Calculations on a Zn atom (bonded to 4 O; to 5 O without the defect; 2.59 Å from the defect) at an O vacancy holding one H (charge +1; as H on metal; the missing O was bonded to 1 In, 2 Ga and 1 Zn; nearest metals Ga at 1.8 Å, In at 2.0 Å, Ga at 2.5 Å, Zn at 2.6 Å and Ga at 3.7 Å) in amorphous In-Ga-Zn oxide (In:Ga:Zn = 1:2:1) with r2SCAN (remark: not checked against measurements; a learned potential made the glass; without the cell's charged background, about 0.2 eV higher per unit of positive charge; with the core hole its sign may differ) yield an initial-state chemical shift of the Zn 1s binding energy from its mean in the defect-free film of 0.51 eV and a ΔE_B(Zn 1s, initial state) with respect to the same site in the defect-free cell of 0.22 eV.

Calculations on CH3CH2CH2CH adsorbed on Rh(211) with r2SCAN+rVV10//rev-vdW-DF2 (remark: the same calculation in rev-vdW-DF2 missed its lab check; the slab's lower magnetic state isn't used) yield a reaction energy of formation from gaseous CH₄ and gaseous H₂ of 2.17 eV.

With r2SCAN, we obtain for Al (space group Fm-3m) (in shear on (110) along [001], other stresses relaxed) (remark: not checked against measurements; in r2SCAN an instability sets in before the peak) an engineering shear strain γ_m corresponding to the stress maximum of 31.5 %.

With r2SCAN+SOC + Boltzmann transport with a constant mean free path, we obtain for Pt₉Sc₅Si₇ (space group P6̄, no. 174) (geometry optimized at the r²SCAN level) (remark: the same calculation in r2SCAN missed its lab check; so anisotropic that a polycrystal's value can lie far from the mean) an ordinary Hall effect (OHE) coefficient in a weak a-axis magnetic field at 295 K (negative for electrons) of 29.8 ×10⁻¹⁰ m³/C, a normal Hall coefficient at 295 K in a weak magnetic field parallel to c (negative for n-type conduction) of -25.5 ×10⁻¹⁰ m³/C and an orientation-averaged normal Hall coefficient at 295 K (low field, negative for n-type conduction) of 11.4 ×10⁻¹⁰ m³/C.

Calculations on an isolated system of one neutral nickel atom and one neutral tungsten atom (lowest-energy state found, with respect to the isolated atoms) with scalar-relativistic ωB97M-V (remark: not checked against measurements) yield an interaction energy at a separation of 0.8 Å of 398.3 eV and an interaction energy at a separation of 0.9 Å of 229.8 eV.

With PBEsol, we obtain for a random distribution of aluminum vacancies in zirconium trialuminide (space group I4/mmm, no. 139) (D023 phase, concentration of 16% on the Al sublattice, or 12.0 per 100 total lattice sites) (remark: a cell changed shape, which a film might not allow; not fully relaxed) a g(E_F), electronic density of states per atom at the Fermi level of 0.48 states/(eV atom).

Calculations on WNiP (space group P-62m) (r2SCAN structure) with r2SCAN yield a ρ₀λ product along a (constant mean free path approximation) of 15.4 ×10⁻¹⁶ Ω m², a resistivity–mean free path product for transport along c, constant-λ approximation of 16.1 ×10⁻¹⁶ Ω m² and a resistivity times electron mean free path (same λ for all states, from the directional mean of the conductivity) of 15.6 ×10⁻¹⁶ Ω m².

Calculations on solid Zr(C5Me5)(CH6B)3 (CH6B has SMILES [BH3-]C) (molecular crystal, space group P43, 4 formula units per primitive cell) with r2SCAN-D4//rev-vdW-DF2 (remark: the same calculation in rev-vdW-DF2 missed its lab check on differences between like compounds) yield an energy of sublimation in the static-lattice approximation of 96.2 kJ/mol, a ΔH_sub(298 K) estimated as ΔE_static − 2RT of 91.2 kJ/mol and a D4 term of the sublimation energy excluding zero-point and thermal effects of 65.9 kJ/mol.

With ωB97M-V//ωB97X-D3(BJ), we obtain for the gas-phase dissociation TiCl3(OEt)⁺ → TiCl3 + OEt⁺ (rearranged) (remark: not checked against measurements; the ion is at best metastable) a D(0 K) of -0.26 eV.

Calculations on the reaction Si-C + H2O → Si-OH + H-C of one molecule with one Si-C bond in hydrogenated amorphous SiC with 42 atomic percent hydrogen (simulated as Si₄₀C₄₄H₆₀) (one representative site: d(Si–C) = 1.88 Å, attacked Si neighbors 4 C, leaving C neighbors 2 H + 2 Si, ∠Si–C–X = 107°, 108°, 111° from this bond) with r2SCAN+rVV10 (remark: this method missed its lab check on reaction energies; the glass is a bond-switching model) yield a Δ_rG at 25 °C and gas partial pressures of 1 bar each of 1.06 eV, a Δ_rG at 400 °C and gas partial pressures of 1 bar each of 1.69 eV and a Δ_rG at 900 °C and gas partial pressures of 1 bar each of 2.49 eV.

With r2SCAN+rVV10, we obtain for B(OEt)3 adsorbed on α-cristobalite SiO2(101) with 4.9 single silanols per nm² (non-dissociative adsorption, θ = 0.61 nm⁻²) a Bader net charge on the adsorbed molecule or its fragments of 0.07 e and an adsorption-induced vacuum level shift of -0.70 eV.

Calculations on epsilon1-Cu3Ge (space group Pmmn) (with the a axis shorter than b) with PBEsol (remark: not checked against measurements) yield a square of the intraband plasma energy along the a axis of 58.1 eV², a squared Drude plasma frequency (ħω_p)² along b of 47.8 eV² and a cc component of the squared intraband plasma frequency, (ħω_p,cc)² of 38.6 eV².